CuCNH2S2 (space group P212121) by r2SCAN => maximum thickness-shear-mode (TSM) coupling coefficient k² 0.8 %, maximum e31,f of a clamped film 0.12 C/m², max. energy harvesting FoM 0.23 GPa
Al2 N2 O3 Si1 Sr1 (space group P212121) by r2SCAN => maximum thickness-shear-mode (TSM) coupling coefficient k² 1.0 %, maximum e31,f of a clamped film 0.26 C/m², max. energy harvesting FoM 0.8 GPa
Ga3 P1 Se3 (space group Pmn21) by r2SCAN => maximum thickness-shear-mode (TSM) coupling coefficient k² 1.4 %, maximum e31,f of a clamped film 0.18 C/m², max. energy harvesting FoM 0.34 GPa
Fe1 K2 O7 P2 (space group P-421m) by r2SCAN+U and HSE06 => maximum thickness-shear-mode (TSM) coupling coefficient k² 0.6 %, maximum e31,f of a clamped film 0.15 C/m², max. energy harvesting FoM 0.54 GPa
ZnBeTe2 (space group Cm) by r2SCAN+rVV10 and r2SCAN => maximum thickness-shear-mode (TSM) coupling coefficient k² 0.5 %, maximum e31,f of a clamped film 0.12 C/m², max. energy harvesting FoM 0.18 GPa
B2 Nb1 O6 Rb1 (space group Pmn21) by r2SCAN => maximum thickness-shear-mode (TSM) coupling coefficient k² 0.8 %, maximum e31,f of a clamped film 0.58 C/m², max. energy harvesting FoM 3.5 GPa
N2 O3 Zr3 (space group Cmc21) by r2SCAN => maximum thickness-shear-mode (TSM) coupling coefficient k² 0.7 %, maximum e31,f of a clamped film 0.23 C/m², max. energy harvesting FoM 0.25 GPa
YBiCu2O2S2 (space group P4mm) by r2SCAN => maximum thickness-shear-mode (TSM) coupling coefficient k² 5.3 %, maximum e31,f of a clamped film 0.82 C/m², max. energy harvesting FoM 2.2 GPa
MgZnO2 (magnesium zinc oxide) (space group Pmc21) by r2SCAN => maximum thickness-shear-mode (TSM) coupling coefficient k² 20.9 %, maximum e31,f of a clamped film 1.44 C/m², max. energy harvesting FoM 26.1 GPa
Cu2 S3 Se1 Sn1 Zn1 (space group P1) by r2SCAN => maximum thickness-shear-mode (TSM) coupling coefficient k² 0.5 %, maximum e31,f of a clamped film 0.18 C/m², max. energy harvesting FoM 0.3 GPa
Bi12SnO20 (space group I23) by r2SCAN => maximum thickness-shear-mode (TSM) coupling coefficient k² 9.3 %, maximum e31,f of a clamped film 1.30 C/m², max. energy harvesting FoM 4.6 GPa
AlPO4 (space group P21) by r2SCAN => maximum thickness-shear-mode (TSM) coupling coefficient k² 2.4 %, maximum e31,f of a clamped film 0.17 C/m², max. energy harvesting FoM 0.82 GPa
MgS (magnesium sulfide) (space group R3m) by r2SCAN => maximum thickness-shear-mode (TSM) coupling coefficient k² 7.4 %, maximum e31,f of a clamped film 0.45 C/m², max. energy harvesting FoM 3.4 GPa
La4 O4 S3 (space group Amm2) by r2SCAN => maximum thickness-shear-mode (TSM) coupling coefficient k² 7.5 %, maximum e31,f of a clamped film 0.74 C/m², max. energy harvesting FoM 3.1 GPa
K2VO(P2O7) (space group P4bm) by r2SCAN+U and HSE06 => maximum thickness-shear-mode (TSM) coupling coefficient k² 4.4 %, maximum e31,f of a clamped film 0.14 C/m², max. energy harvesting FoM 0.44 GPa
TlBiP2S6 (space group P21) by r2SCAN => maximum thickness-shear-mode (TSM) coupling coefficient k² 17.3 %, maximum e31,f of a clamped film 0.65 C/m², max. energy harvesting FoM 2.0 GPa
La1 Mn1 O6 Sr1 Ta1 (space group Pc) by r2SCAN+U and HSE06 => maximum thickness-shear-mode (TSM) coupling coefficient k² 0.6 %, maximum e31,f of a clamped film 0.34 C/m², max. energy harvesting FoM 0.5 GPa
Cd1 Cu2 Se2 Si1 Te2 (space group Fmm2) by r2SCAN+rVV10 and r2SCAN => maximum thickness-shear-mode (TSM) coupling coefficient k² 0.6 %, maximum e31,f of a clamped film 0.17 C/m², max. energy harvesting FoM 0.26 GPa
ScGaO3 (scandium gallium oxide) (space group P63cm) by r2SCAN => maximum thickness-shear-mode (TSM) coupling coefficient k² 0.5 %, maximum e31,f of a clamped film 0.29 C/m², max. energy harvesting FoM 0.7 GPa
Cu2 S4 Si1 Sr1 (space group I-42m) by r2SCAN => maximum thickness-shear-mode (TSM) coupling coefficient k² 2.8 %, maximum e31,f of a clamped film 0.36 C/m², max. energy harvesting FoM 1.4 GPa
F1 Li1 N8 Si4 Sr4 (space group P4nc) by r2SCAN => maximum thickness-shear-mode (TSM) coupling coefficient k² 0.1 %, maximum e31,f of a clamped film 0.05 C/m², max. energy harvesting FoM 0.02 GPa
ZnIn2Se3S (space group P1) by r2SCAN+rVV10 and r2SCAN => maximum thickness-shear-mode (TSM) coupling coefficient k² 2.2 %, maximum e31,f of a clamped film 0.27 C/m², max. energy harvesting FoM 0.8 GPa
Cu2GaAlSe4 (copper gallium aluminum selenide) (space group I-4) by r2SCAN => maximum thickness-shear-mode (TSM) coupling coefficient k² 0.0 %, maximum e31,f of a clamped film 0.05 C/m², max. energy harvesting FoM 0 GPa
Ca4LuO(BO3)3 (space group Cm) by r2SCAN => maximum thickness-shear-mode (TSM) coupling coefficient k² 5.7 %, maximum e31,f of a clamped film 0.81 C/m², max. energy harvesting FoM 6.6 GPa
SrCaNF (space group R3m) by r2SCAN => maximum thickness-shear-mode (TSM) coupling coefficient k² 3.7 %, maximum e31,f of a clamped film 0.63 C/m², max. energy harvesting FoM 2.3 GPa
Ba2 Ge1 Te4 (space group Ama2) by r2SCAN+rVV10 and r2SCAN => maximum thickness-shear-mode (TSM) coupling coefficient k² 16.3 %, maximum e31,f of a clamped film 0.69 C/m², max. energy harvesting FoM 4.1 GPa
Cs2 O6 S2 (space group P63mc) by r2SCAN => maximum thickness-shear-mode (TSM) coupling coefficient k² 5.5 %, maximum e31,f of a clamped film 0.17 C/m², max. energy harvesting FoM 0.53 GPa
MgHg3S4 (magnesium mercury sulfide) (space group P-43m) by r2SCAN+rVV10 and r2SCAN => maximum thickness-shear-mode (TSM) coupling coefficient k² 12.5 %, maximum e31,f of a clamped film 0.80 C/m², max. energy harvesting FoM 4.1 GPa
intermetallic Sr2MgBi2 (space group Cmc21) by r2SCAN+rVV10 and r2SCAN => maximum thickness-shear-mode (TSM) coupling coefficient k² 13.5 %, maximum e31,f of a clamped film 0.87 C/m², max. energy harvesting FoM 4.9 GPa
CaMg2WO6 (calcium magnesium tungsten oxide) (space group R3) by r2SCAN => maximum thickness-shear-mode (TSM) coupling coefficient k² 5.6 %, maximum e31,f of a clamped film 0.96 C/m², max. energy harvesting FoM 7.3 GPa
MgIn2SnAs4 (magnesium indium tin arsenide) (space group I-42m) by r2SCAN+rVV10 and r2SCAN => maximum thickness-shear-mode (TSM) coupling coefficient k² 0.0 %, maximum e31,f of a clamped film 0.01 C/m², max. energy harvesting FoM 0 GPa
Mg4TeSe3 (space group R3m) by r2SCAN+rVV10 and r2SCAN => maximum thickness-shear-mode (TSM) coupling coefficient k² 3.1 %, maximum e31,f of a clamped film 0.22 C/m², max. energy harvesting FoM 0.8 GPa